Calculated properties

CaRhSi(100) surface in #129, 4.1 Å slab | PET-OMAD-S (machine-learned potential) | specific surface energy 1.22 J/m2
ordered Sc0.6Ga0.4N(010) surface in #71, 4.4 Å slab | DFT (PBEsol) | specific surface energy 0.99 J/m2
AuAsTe in C2/m, (100) surface, 17.7 Å film | DFT (PBEsol) | specific surface energy 0.31 J/m2
NbRh8(001) surface in #139, 3.8 Å slab | MACE-MPA-0 (machine-learned potential) | specific surface energy 2.24 J/m2
Ni3Ru4(001) surface in #12, 15.2 Å slab | DFT (PBEsol) | specific surface energy 2.88 J/m2
HgSnSr(11-20) surface in #186, 4.9 Å slab | hybrid DFT (HSE06) (remark: doubtful: it includes the strain energy of another functional's geometry) | specific surface energy 0.71 J/m2
Mo8NbW2(100) surface in #12, 11.2 Å slab | WC (remark: doubtful: it includes the strain energy of another functional's geometry) | specific surface energy 3.90 J/m2
Cr3MoRh4(100) surface in #139, 3.7 Å slab | DFT (r2SCAN) (remark: not the ground state; doubtful: it includes the strain energy of another functional's geometry) | specific surface energy 2.36 J/m2
TaFeB in P-62m, (10-10) surface, 15.3 Å film | PET-OMat-S (machine-learned potential) | specific surface energy 3.53 J/m2
Co2Ge3O8(110) surface in #12, 14.7 Å slab | rigid-ion Morse (force field) | specific surface energy 1.58 J/m2
TiMnCoGe in F-43m, (110) surface, 8.1 Å film | DFT (r2SCAN) (remark: doubtful: it includes the strain energy of another functional's geometry) | specific surface energy 1.90 J/m2
Ga2HfTi2(100) surface in #127, 7.2 Å slab | PET-MAD-S 1.6 (machine-learned potential) | specific surface energy 2.24 J/m2
ordered Mg0.5Zn0.5Zr2(110) surface in #123, 6.6 Å slab | DFT (LDA) (remark: doubtful: it includes the strain energy of another functional's geometry) | specific surface energy 1.86 J/m2
AgIn4La5(110) surface in #123, 5.2 Å slab | r2SCAN+SOC (remark: doubtful: it includes the strain energy of another functional's geometry) | specific surface energy 0.75 J/m2
gamma-CuI in F-43m, (110) surface, 10.5 Å film | BLYP | specific surface energy 0.07 J/m2
TaTiW2(110) surface in #216, 6.7 Å slab | hybrid DFT (HSE06) (remark: doubtful: it includes the strain energy of another functional's geometry) | specific surface energy 2.90 J/m2
CCsO3(11-20) surface in #167, 11.9 Å slab | DFT (PBEsol) | specific surface energy 0.15 J/m2
GeNiTa2(001) surface in #11, 13.1 Å slab | MACE-MPA-0 (machine-learned potential) | specific surface energy 2.11 J/m2
AsAuCa(11-20) surface in #187, 15.2 Å slab | DFT (r2SCAN) | specific surface energy 0.84 J/m2
F2O2Rb(100) surface in #12, 10.0 Å slab | WC (remark: doubtful: it includes the strain energy of another functional's geometry) | specific surface energy 0.08 J/m2
Co2GaIr(110) surface in #216, 6.2 Å slab | r2SCAN+rVV10 (remark: doubtful: it includes the strain energy of another functional's geometry) | specific surface energy 2.10 J/m2
CoRuSc2(110) surface in #225, 4.4 Å slab | HSE12s (remark: doubtful: it includes the strain energy of another functional's geometry) | specific surface energy 1.13 J/m2
TaFeSi in Pnma, (100) surface, 9.2 Å film | DFT (PBEsol) | specific surface energy 3.41 J/m2
Ag3InMg2(11-20) surface in #164, 4.7 Å slab | PET-MAD-S 1.6 (machine-learned potential) | specific surface energy 0.80 J/m2